InGa2AlO6 in R3, +1% uniaxial strain along [1-100], other dimensions held by PBEsol -> mean electron effective mass 0.24 m_e
As1 Ga3 P2 in P3m1, (0001) plane strained biaxially by +1.6% by GLLB-SC -> mean electron effective mass 0.19 m_e
wurtzite boron nitride, uniaxial [0001] strain of +1.5% by LDA -> mean electron effective mass 0.41 m_e
Mo2 S1 Se3 in P3m1, applied [11̄00]–[112̄0] shear of +1.5% by GFN1-xTB (tight binding) -> mean electron effective mass 0.91 m_e
ZrPtS4 in P2/m, +0.75% biaxial strain in the (100) plane by rev-vdW-DF2 -> mean electron effective mass 0.43 m_e
scandium aluminate in R32 by PBE (remark: doubtful) -> mean electron effective mass 1.94 m_e
Pt2 S8 Sn1 Ti1 in C2/m by PBE -> mean electron effective mass 0.41 m_e
PZT 50/50 in Pmm2 by rSCAN (remark: doubtful) -> mean electron effective mass 1.12 m_e
TaNbV2O10 in Pm by PBEsol (remark: doubtful) -> mean electron effective mass 1.65 m_e
In3AlP4 in P-43m by PBE -> mean electron effective mass 0.10 m_e
Ge1 Hf1 O8 Si2 in P222₁ by PBEsol -> mean electron effective mass 0.43 m_e
Ge1 O6 Sn1 Zn2 in C2/m, uniaxial strain ∥ [001]: +2%, transverse dimensions constant by PBE -> mean electron effective mass 0.21 m_e
Ba4SrO5 in I4/mmm by PBE (remark: doubtful) -> mean electron effective mass 0.50 m_e
Cl3 Sb1 Sr3 in Pm3̄m by PBE -> mean electron effective mass 0.42 m_e
Mo1 O6 W1 in P2₁, uniaxial [010] strain of -2.25% by PBEsol (remark: doubtful) -> mean electron effective mass 0.66 m_e
hafnium silicate in P4̄2₁m, P = 5 GPa by LDA -> mean electron effective mass 1.30 m_e